Simulation summary

With r²SCAN, we obtain for AlTm [Pbcm] an avg. Bader vol. (Tm) of 18.6 Å3 and an avg. Bader vol. (Al) of 26.1 Å3.

With r²SCAN, we obtain for AgP2 [C2/m] a free-carrier plasma frequency of 1.08 eV, a r.m.s. Fermi speed of 3.95 ×10⁵ m/s, a product of resistivity and mean free path of 173 ×10⁻¹⁶ Ω m², a lowest free-carrier plasma energy of 0.90 eV, a largest principal plasma frequency of 1.31 eV and a product of bulk resistivity and mean free path (ρ0λ) along the optimal axis of 124 ×10⁻¹⁶ Ω m².

Calculations on Ni4La2AsP3 [P-4m2] with r²SCAN yield a second-order elastic constant C11 of 215 GPa, a second-order elastic constant C12 of 91.2 GPa, a second-order elastic constant C13 of 97.6 GPa, a second-order elastic constant C33 of 220 GPa, a second-order elastic constant C44 of 95.1 GPa and a second-order elastic constant C66 of 57.2 GPa.

With r²SCAN, we obtain for CuAgS2 [Pmmm] an optical reflectivity R at 450 nm of 26 %, an optical reflectivity R at 550 nm of 33 %, an optical reflectivity R at 633 nm of 35 % and an optical reflectivity R at 650 nm of 33 %.

With r²SCAN, we obtain for PuBa4O5 [I4] a net spin moment of 0.00 μB per atom.

Calculations on CuNiLa [C2/m] with r²SCAN yield a free-carrier plasma energy without interband screening of 3.59 eV, a smallest eigenvalue of the unscreened plasma frequency tensor of 3.22 eV, a lowest plasmon energy ħω_pl of 11.20 eV, a negative of the ratio of the real to the imaginary part of the permittivity at 633 nm of 0.05, a solar-weighted absorptance of an optically thick sample of 41 % and a VLT (10 nm film) of 23 %.

With HSE06, we obtain for NpMnBaO5 [C2/c] a largest absolute integrated magnetization in any Mn atomic sphere of 3.99 μB and a largest absolute integrated magnetization in any Np atomic sphere of 1.18 μB.

With r²SCAN+U, we obtain for Al2YbCeO6 [Imm2] a D(EF) of 0.93 per eV per atom.